formula & space group & functional & result & observed \\
\hline
C₁₄H₂₀N₆O₈S₂Zn & P-1, #2 & r2SCAN+rVV10 shifted to the HSE06 gap & 589 nm refractive index along an indicatrix axis inclined at 16° to a 1.58; refractive index at 589 nm in a direction 29° from the b axis 1.91; index of refraction at 589 nm for light polarized 31° from the c-axis 2.38 & - \\
Rb₃Ac₂BiS₆ & C2/m, #12 & r2SCAN shifted to the HSE06 gap+SOC & refractive index along c* at a wavelength of 589 nm 2.33; RI at 589 nm (along b) 2.51; refractive index along the a axis at 589 nm 2.51 & - \\
Ho₂ReO₅ & I4/m, #87 & r2SCAN shifted to the HSE06 gap & refractive index for 589 nm light polarised normal to the c axis 2.47; nc(589 nm) 2.70 & - \\
NdPO₄ & P2₁/c, #14 & r2SCAN shifted to the HSE06 gap & RI at 589 nm (along b) 1.78; RI at 589 nm (close to the ab-plane normal) 1.79; 589 nm refractive index along an indicatrix axis inclined at 4° to a 1.83 & refractive index = 1.793 (monazite, at 589 nm, least principal value, natural mineral) \\
CsAgTc₂O₈ & C2/m, #12 & r2SCAN shifted to the HSE06 gap & RI at 589 nm (close to the ab-plane normal) 2.01; 589 nm refractive index along an indicatrix axis inclined at 9° to a 2.12; RI at 589 nm (along b) 2.17 & - \\
CH₅PO₃N₂ & P-1, #2 & r2SCAN+rVV10 shifted to the HSE06 gap & index of refraction at 589 nm for light polarized 41° from the c-axis 1.54; refractive index at 589 nm in a direction 6° from the b axis 1.65; 589 nm refractive index along an indicatrix axis inclined at 36° to a 1.80 & - \\
C₇H₁₂AgNO₃S & C2, #5 & r2SCAN+rVV10 shifted to the HSE06 gap & 589 nm refractive index along an indicatrix axis inclined at 6° to a 1.67; RI at 589 nm (along b) 1.72; RI at 589 nm (close to the ab-plane normal) 1.73 & - \\
ZnGeF₄ & P-1, #2 & r2SCAN+rVV10 shifted to the HSE06 gap & index of refraction at 589 nm for light polarized 52° from the c-axis 1.66; 589 nm refractive index along an indicatrix axis inclined at 32° to a 1.69; refractive index at 589 nm in a direction 28° from the b axis 1.73 & - \\
C₁₀H₁₁NTe & P-1, #2 & r2SCAN+rVV10 shifted to the HSE06 gap & 589 nm refractive index along an indicatrix axis inclined at 16° to a 1.77; refractive index at 589 nm in a direction 49° from the b axis 1.91; index of refraction at 589 nm for light polarized 33° from the c-axis 2.11 & - \\
ScNbO4 & Pnc2 & r2SCAN shifted to the HSE06 gap & refractive index along the a axis at 589 nm 2.28; RI at 589 nm (along b) 2.26; nc(589 nm) 2.13 & - \\
AgPbCl3 & Cm & r2SCAN shifted to the HSE06 gap+SOC & refractive index along the a axis at 589 nm 2.13; RI at 589 nm (along b) 2.22; refractive index along c* at a wavelength of 589 nm 2.24 & - \\
CuNi2Ti3(PO4)6 & P1 & r2SCAN+U shifted to the HSE06 gap & index of refraction at 589 nm for light polarized 57° from the c-axis 1.78; refractive index at 589 nm in a direction 62° from the b axis 1.79; 589 nm refractive index along an indicatrix axis inclined at 25° to a 1.81 & - \\